First-principles data

HfS$_7$SeSn$_3$ (Pm), +2% uniaxial strain along [100]
functional: r2SCAN+rVV10
volume: 23.6 A^3/atom

Al$_2$N$_5$Sc$_3$ (R$\bar{3}$m), -1.5% biaxial strain in the (0001) plane
functional: AM05
volume: 9.8 A^3/atom

S$_2$Se$_2$SnTa (P3m1), -2.4% biaxial strain in the (0001) plane
functional: optB88-vdW
volume: 22.5 A^3/atom

Al$_2$CoCu (P4/mmm)
functional: SevenNet-l3i5 (machine-learned potential)
remark: doubtful: it relaxed to a cell whose proportions differ from the given one's by over 8%
volume: 12.8 A^3/atom